First-principles data

HSE06+SOC predicts that AlGaAs (81.25% Al)/ZnS₀.₁₈₇₅Se₀.₆₈₇₅Te₀.₁₂₅ on Ge(110) has a valence band lineup (Al₀.₈₁₂₅Ga₀.₁₈₇₅As measured from ZnS₀.₁₈₇₅Se₀.₆₈₇₅Te₀.₁₂₅) of 0.436 eV, a calculated band gap E_g of Al₀.₈₁₂₅Ga₀.₁₈₇₅As of 1.959 eV and a calculated band gap E_g of ZnS₀.₁₈₇₅Se₀.₆₈₇₅Te₀.₁₂₅ of 2.139 eV. r2SCAN+rVV10 predicts that orthorhombic SrSn(010)/tetragonal Sr₂TiO₄(110) has a shortest nearest-neighbor distance across the interface of 2.32 Å and an interface dipole potential of -0.83 eV.